First-principles data

| crystal | space group | case | method | remark | result |
|---|---|---|---|---|---|
| Co at the Σ5 (310)[001] symmetric tilt grain boundary of Ir (fcc) | - | substitutional at Ir site, 4.28 solute atoms/nm² | r2SCAN + Landauer transport | this method missed its lab check on pure metals' clean boundaries; the solute hardly binds there; the solute's site lies off the boundary plane; the functionals differ widely on the added resistance; what a magnetic solute adds depends strongly on the functional; may not be converged | specific resistance added to the clean boundary's 0.060 fΩ m²; specific resistance 0.850 fΩ m²; mean electron reflection probability 63.4 %; Landauer conductance per area 0.7467 ×10¹⁵ S/m² |
| MoO<sub>2</sub>Br<sub>2</sub> + TiCl<sub>4</sub> → MoO<sub>2</sub>BrCl + TiBrCl<sub>3</sub> ligand-exchange transition state in the gas phase | - | reaction step 1 of 2 on the singlet potential energy surface | ωB97X-D3(BJ) | - | Ti-Br distance (bond that the reaction forms) 2.94 Å; Ti-Br Mayer bond order (bond that the reaction forms) 0.28 |
| amorphous InGaO_x (In/Ga = 3/1) | - | H atom (neighbours In at 1.79 Å (which has 4 O), Ga at 2.09 Å (4 O); nearest O at 2.38 and 2.52 Å) at interstitial H (charge -1; as H on metal; nearest metals In at 1.8 Å, Ga at 2.1 Å, In at 2.7 Å, In at 2.9 Å and In at 3.3 Å) | HSE06 on r2SCAN geometries | such values missed their lab check, which had only other elements; a learned potential made the glass; usually not the lowest form at this charge | quadrupole coupling C_Q of ²H 0.048 MHz; field-gradient asymmetry η 0.32 |
| pristine Cu(110) | - | ordered monolayer of the amine C18H39N (R-NH2 → RNH2*, R = octadecyl), 4.46 molecules/nm², 2 per cell | r2SCAN+rVV10 on rev-vdW-DF2 geometries | this kind of calculation missed its lab check; such changes were mostly too negative; a thicker slab binds a little more weakly | change in work function on coating -2.56 eV |
| rock-salt CaO with 1 Mg for Ca in 16 formula units | - | stress-free, space group Im-3m | r2SCAN+rVV10 | not checked against measurements | effective coordination number of Mg 6; largest displacement of Mg from its ideal site 0.00 Å; largest displacement of O from its ideal site 0.09 Å |
| HfZrO<sub>4</sub> (hafnium zirconate) | No. 7 | Sc<sub>Hf</sub>-Y<sub>Zr</sub> pair, polar orthorhombic phase, Hf and Zr in alternate (001) planes, charge -1, spin 1/2, about C1 symmetry, nucleus: Zr with 7 O at 1.99 to 2.27 Å, 3.13 Å from the atom with the most spin | DD-PBE0 on HSE06 geometries | this charge is never the stable one; the isotropic part lacks core polarization | axial ⁹¹Zr hyperfine coupling b (A∥ = a + 2b) -0.21 MHz |
| Ge(100)-(2×1), with one SH and one H on each dimer, and every SH on the same side of the row | - | band of the antisymmetric N-C stretch of CH3 bonded to N (3 modes per cell) at the reacting site after the step S-H* + Hf(NMe2)4 → S-Hf(NMe2)3* + HNMe2, 1.3 nm² cell | GGA-PBEsol | not checked against measurements; the product may have lower forms; rough, from few k-points | infrared intensity (per cell, summed over both in-plane directions) 100 km/mol |
| gaseous Sb(OH)2 | - | name: dihydroxoantimony | binary-encounter-Bethe (BEB) theory on G0W0 levels//ωB97X-D3(BJ) | not checked against measurements | electron-impact ionization rate coefficient (Maxwellian electrons, kT = 2 eV) 3.9e-16 m³/s; electron-impact ionization rate coefficient (Maxwellian electrons, kT = 3 eV) 2.5e-15 m³/s; electron-impact ionization rate coefficient (Maxwellian electrons, kT = 5 eV) 1.4e-14 m³/s; electron-impact ionization rate coefficient (Maxwellian electrons, kT = 10 eV) 6.3e-14 m³/s |
| interstitial H atom near the interface of a GeO<sub>2</sub> layer on Ge(111) | - | d = 5.8 Å from interface 1 into a-GeO<sub>2</sub>, bonding: 1 O (q = +1), 1 O (q = -1) | TASK | one site in one model; includes a wider rearrangement of the stack; the H stays a proton, with its electrons on the stack's own atoms; its depth differs with its charge; the same calculation in HSE06 missed its lab check | effective correlation energy U (charge 0) -0.34 eV |
| dissociation of adsorbed Al(CH<sub>2</sub>CHCH<sub>2</sub>)Cl into Al(CH<sub>2</sub>CHCH<sub>2</sub>)* and Cl* on Al-terminated NiAl(100) | - | - | rev-vdW-DF2 | this method puts whole depositions too far uphill | reaction energy (each species adsorbed separately) -0.22 eV |
| oxidative reaction of H<sub>2</sub>O<sub>2</sub> with the Si–H bond of SiH(GeH<sub>3</sub>)(OH)–H (a molecular model of SiGe) in aqueous medium | - | 1 M etchant, +3 explicit H2O, multi-step oxidation | ωB97M-V/C-PCM//B3LYP-D4 | this method missed its lab check; in ωB97M-V/SMD it lies below a neighboring minimum, so is no barrier from that side | Gibbs energy of the first transition state relative to the separated reactants (Si-O forms and 2 H transfers, 25 °C) 83.3 kJ/mol |
| beta-Si3N4 | P63/m | P on Si's site next to P on Si's site, net spin 0 μB at charge +2 and 1 μB at charge +1 | r²SCAN | one charge is never the lowest (negative U); the pair isn't bound at some charges; such values missed their lab check | emission width at 0 K (electron capture at charge +2) 0.43 eV |